According to hybrid DFT (HSE06), a Mg interstitial defect in BN (boron nitride) in F-43m (neutral) (remark: from a small supercell, whose images affect the defect strongly) has a distance from Mg to N (the nearest N) of 1.76 Å, a stretching force constant between Mg and N (the nearest N) of 26.3 eV/Å², a distance from Mg to B (the nearest B) of 1.83 Å, a stretching force constant between Mg and B (the nearest B) of 21.4 eV/Å², a distance from Mg to N (the 2nd to 3rd nearest N) of 1.85 Å and a stretching force constant between Mg and N (the 2nd to 3rd nearest N) of 15.6 eV/Å².